First-principles data

At the transition-state theory on HSE06-D3(BJ)//r²SCAN+rVV10 level, the reaction Si2H6(g) + H* → SiH3* + SiH4(g) (exchange with a surface group; the molecule's Si atom gives one of its own H atoms to the leaving group, and takes the surface's) at a surface Si atom on Si(001) surface with a 2×1 surface unit cell and H termination (surface cell area 2.36 nm²) (remark: not checked against measurements) shows a lg(k/s⁻¹), adsorbed state → TS, at 800 °C of 4.0 and a lg(k/s⁻¹), adsorbed state → TS, at 1000 °C of 5.4. At the transition-state theory on HSE06-D3(BJ)//r²SCAN+rVV10 with a CCSD(T) cluster correction level, the reaction O-H* + SiMe(OMe)3 → O-SiMe(OMe)2* + MeOH (first ligand exchange) on SiO2 (amorphous, OH coverage 4.1 nm⁻²) (1.45 nm² surface cell) (remark: r2SCAN+rVV10 missed its lab check on barriers; one patch of a glass that a learned potential made) shows a log10(kf/s⁻¹) at 100 °C starting from the adsorbed pre-reaction complex of -6.3, a log10(kf/s⁻¹) at 200 °C starting from the adsorbed pre-reaction complex of -2.4, a log10(kf/s⁻¹) at 300 °C starting from the adsorbed pre-reaction complex of 0.1 and a log10(kf/s⁻¹) at 400 °C starting from the adsorbed pre-reaction complex of 1.9.